Computed values

Compound & Symmetry & Case & Theory & Remark & Result \\
\hline
GaAs:Cd (F-43m, N_Cd = 8.1×10²⁰ cm⁻³, 3.7% of Ga sites) & - & periodic dopants in charge state q = 0, undoped lattice parameters from r2SCAN, w/o SOC & TASK on r2SCAN geometries & the same calculation in HSE06 missed its lab check & doping-induced increase in optical bandgap 0.340 eV; hole optical mass 0.422 m_0; bare free-carrier plasmon energy 1.63 eV \\
Al₇BN₈ & Cm & Si on the B site (Si_B), chemically ordered alloy & r²SCAN & this charge state isn't settled; may be far off, from a poor partition & Bader charge on Si for defect charge state q = +1 3.15 e; Bader charge on Si for defect charge state q = -1 3.15 e \\
3C-silicon carbide & - & S on the C site (S_C), charge-state-specific ground-state geometry & DD-r2SCAN & not checked against measurements & isotropic elastic dipole in charge state +2 with the Fermi level at the VBM (positive for lattice expansion) 13.9 eV \\
bond-breaking step NH₃* → NH₂* + hydrogen adatom on molybdenum (110) with a preadsorbed NH density of 12.5 nm⁻² & - & 1.12 nm² of surface per periodic cell & RPBE//rev-vdW-DF2 & not checked against measurements & reaction energy with each species adsorbed separately -0.24 eV \\